We ran DFT-r2SCAN on La5Sn3Cl (P63/mcm) and found that its bare Drude plasma energy is 1.46 eV, its unscreened plasma energy (minimum over polarisation directions) is 1.07 eV, its lowest plasmon energy is 8.02 eV, its solar absorptivity of the opaque material is 55 %, its visible light transmittance of a 10 nm film is 29 % and its spectral width of the hyperbolic regime is 0.00 eV.
When HoAu (Cmcm) is calculated with DFT-r2SCAN, the bare Drude plasma energy is 4.02 eV, the unscreened plasma energy (minimum over polarisation directions) is 3.78 eV, the lowest plasmon energy is 13.29 eV, the localised surface plasmon Q factor (−ε1/ε2) for 633 nm light is 0.70, the solar absorptivity of the opaque material is 36 % and the visible light transmittance of a 10 nm film is 33 %.
When Mg6Ag5Au (Cmmm) is calculated with DFT-r2SCAN, the bare Drude plasma energy is 7.94 eV, the unscreened plasma energy (minimum over polarisation directions) is 7.85 eV, the lowest plasmon energy is 8.00 eV, the localised surface plasmon Q factor (−ε1/ε2) for 633 nm light is 0.82, the solar absorptivity of the opaque material is 17 % and the visible light transmittance of a 10 nm film is 21 %.
When V2AuC (R-3m) is calculated with DFT-r2SCAN, the bare Drude plasma energy is 4.43 eV, the unscreened plasma energy (minimum over polarisation directions) is 3.48 eV, the lowest plasmon energy is 11.96 eV, the localised surface plasmon Q factor (−ε1/ε2) for 633 nm light is 0.09, the solar absorptivity of the opaque material is 40 % and the visible light transmittance of a 10 nm film is 19 %.
We ran DFT-r2SCAN on Y2Rh2ZnAl (Ibam) and found that its bare Drude plasma energy is 3.76 eV, its unscreened plasma energy (minimum over polarisation directions) is 2.66 eV, its lowest plasmon energy is 13.63 eV, its localised surface plasmon Q factor (−ε1/ε2) for 633 nm light is 0.46, its solar absorptivity of the opaque material is 37 % and its visible light transmittance of a 10 nm film is 30 %.
When LaZrSe3 (Cmcm) is calculated with r2SCAN+rVV10, the bare Drude plasma energy is 2.58 eV, the unscreened plasma energy (minimum over polarisation directions) is 1.14 eV, the lowest plasmon energy is 16.96 eV, the solar absorptivity of the opaque material is 68 %, the visible light transmittance of a 10 nm film is 67 % and the spectral width of the hyperbolic regime is 0.68 eV.
We ran DFT-r2SCAN on Ti2TaRh5 (Pbam) and found that its bare Drude plasma energy is 2.68 eV, its unscreened plasma energy (minimum over polarisation directions) is 2.30 eV, its lowest plasmon energy is 10.94 eV, its solar absorptivity of the opaque material is 41 %, its visible light transmittance of a 10 nm film is 15 % and its spectral width of the hyperbolic regime is 0.00 eV.
When BaRh12B6 (R-3m) is calculated with DFT-r2SCAN, the bare Drude plasma energy is 3.17 eV, the unscreened plasma energy (minimum over polarisation directions) is 2.93 eV, the lowest plasmon energy is 23.98 eV, the localised surface plasmon Q factor (−ε1/ε2) for 633 nm light is 0.18, the solar absorptivity of the opaque material is 38 % and the visible light transmittance of a 10 nm film is 21 %.
When Sc2Pd8Si (Immm) is calculated with DFT-r2SCAN, the bare Drude plasma energy is 3.81 eV, the unscreened plasma energy (minimum over polarisation directions) is 3.31 eV, the solar absorptivity of the opaque material is 44 %, the visible light transmittance of a 10 nm film is 21 %, the spectral width of the hyperbolic regime is 0.00 eV and the absorptive part ε2 of the interband dielectric function averaged from 800 to 2500 nm is 29.
We ran DFT-r2SCAN on CoRu2Ga3 (P4/mmm) and found that its bare Drude plasma energy is 4.94 eV, its lowest plasmon energy is 20.37 eV, its localised surface plasmon Q factor (−ε1/ε2) for 633 nm light is 0.05, its solar absorptivity of the opaque material is 43 %, its visible light transmittance of a 10 nm film is 38 % and its absorptive part ε2 of the interband dielectric function averaged from 800 to 2500 nm is 25.
We ran DFT-r2SCAN on Y2Ir4CuSi3 (P-4m2) and found that its bare Drude plasma energy is 3.44 eV, its unscreened plasma energy (minimum over polarisation directions) is 2.27 eV, its lowest plasmon energy is 19.05 eV, its localised surface plasmon Q factor (−ε1/ε2) for 633 nm light is 0.01, its solar absorptivity of the opaque material is 45 % and its visible light transmittance of a 10 nm film is 24 %.
When MoZn2Al (P4/mmm) is calculated with DFT-r2SCAN, the bare Drude plasma energy is 4.64 eV, the unscreened plasma energy (minimum over polarisation directions) is 4.28 eV, the lowest plasmon energy is 16.79 eV, the solar absorptivity of the opaque material is 50 %, the visible light transmittance of a 10 nm film is 36 % and the spectral width of the hyperbolic regime is 0.00 eV.